At the r2SCAN level, Nb2B3Sb in Cmmm shows a net magnetic moment μ of 0.0 μ_B/atom. At the r2SCAN level, LaAg2In in Fm-3m shows a net magnetic moment μ of 0.0 μ_B/atom. According to r2SCAN, Ge7As5 in C2/m has a net magnetic moment μ of 0.0 μ_B/atom. According to r2SCAN, La4NiS3 in P2/c has a net magnetic moment μ of 0.0 μ_B/atom. At the r2SCAN level, V16AlSi14As17 in Cmm2 shows a net magnetic moment μ of 0.0 μ_B/atom. At the r2SCAN level, Ca3Gd10Zr3S24 in P2/m (remark: the magnetic order is undecided) shows a net magnetic moment μ of 0.0 μ_B/atom. According to r2SCAN, Pd16BeBi7 in P-1 has a net magnetic moment μ of 0.0 μ_B/atom. According to r2SCAN, Ba2SrH4Cl2 in I4/mmm has a net magnetic moment μ of 0.0 μ_B/atom. According to r2SCAN, Gd2B4O9 in P-1 has a net magnetic moment μ of 0.0 μ_B/atom. At the r2SCAN level, NdCu3Ru4O12 in Im-3 (remark: 4f moments left out) shows a net magnetic moment μ of 0.2 μ_B/atom. According to r²SCAN+rVV10, NiMnF8 in C2/m (remark: the magnetic order is undecided) has a net magnetic moment μ of 0.1 μ_B/atom. At the r2SCAN level, Sc2TiWN5H in P1 shows a net magnetic moment μ of 0.0 μ_B/atom. According to r2SCAN, Ho2ScHfRe4Os4 in P3m1 (remark: 4f moments left out) has a net magnetic moment μ of 0.0 μ_B/atom. At the r2SCAN level, Ti3Ag2Al4 in Cmmm (remark: the magnetic order is undecided) shows a net magnetic moment μ of 0.1 μ_B/atom. According to r2SCAN, CsSc4Ir12Zn2Sn2 in I4/mmm has a net magnetic moment μ of 0.0 μ_B/atom. At the r²SCAN+rVV10 level, RbLaGeO4 in Pnma shows a net magnetic moment μ of 0.0 μ_B/atom. At the r2SCAN level, L12 ScIn3 shows a net magnetic moment μ of 0.0 μ_B/atom. At the HSE06+D3 level, SiSe in Cmcm shows a net magnetic moment μ of 0.0 μ_B/atom. At the r2SCAN level, Nb3MoPdHg3C2 in P-3m1 shows a net magnetic moment μ of 0.0 μ_B/atom. At the r2SCAN level, CrB-type YCo shows a net magnetic moment μ of 0.0 μ_B/atom. In the lab, YCo (amorphous) shows a saturation moment per atom of 0.3 μB (film, 4.2 K). At the r²SCAN+rVV10 level, MgZn2Be3Te6 in I-42d shows a net magnetic moment μ of 0.0 μ_B/atom. At the r2SCAN level, Nb2VO3 in P4/mmm shows a net magnetic moment μ of 0.0 μ_B/atom. According to r2SCAN, Ti3Sb in Cmme has a net magnetic moment μ of 0.0 μ_B/atom. According to r2SCAN, MgCu6Ga6 in Immm has a net magnetic moment μ of 0.0 μ_B/atom.